Calculated properties

We ran PET-OMAD-S (machine-learned potential) on WSe3 (space group Pm-3m) and found that its average volume per atom is 29.1 Å³/atom. When In2AlP2N (space group No. 8) is calculated with DFT-PBEsol, the lowest optical-branch frequency at the BZ center (negative for an imaginary mode) is 78.21 cm^-1. When ordered In0.5Ga0.5As0.25Sb0.25P0.5 (space group No. 6) is calculated with MS2, the directionally averaged hole effective mass (harmonic mean) is 0.132 m₀ and the energy relative to the composition-weighted average of In2Ga2AsSb3 and In2Ga2AsP3 in their Pm forms is 9.284 meV/atom. We ran DFT-PBEsol on strontium hexafluoroplumbate(IV) (space group No. 149) (fixed SrSnF6 cell) and found that its ε(0) is 7.6. When Pt2AgAu (space group No. 10) (-1% equibiaxial strain in (001)) is calculated with r²SCAN+SOC, the average volume per atom is 15.9 Å³/atom. When Al4NP2As (space group P-4m2) is calculated with LAK, the CBM effective mass is 0.27 m₀. We ran revTPSS on ordered AlAs0.5P0.5 (space group No. 21) and found that its formation energy per atom is -0.52 eV/atom. When W2VMoC4 (space group R3m) is calculated with BEEF-vdW, the average volume per atom is 10.2 Å³/atom. When ordered LaAg3Al0.5Ga1.5 (space group No. 187) is calculated with DFT-r2SCAN, the average volume per atom is 20.3 Å³/atom. When 2H delafossite silver aluminium oxide is calculated with GAM, the ε(0) is 11.1. We ran DFT-HSE06 on CaPdO3 (space group No. 182) and found that its average volume per atom is 13.6 Å³/atom. When BaAu2Sn2 (space group No. 139) ([110], [001] shear strain component = +3%) is calculated with MACE-MPA-0 (machine-learned potential), the lowest optical-branch frequency at the BZ center (negative for an imaginary mode) is 36.23 cm^-1.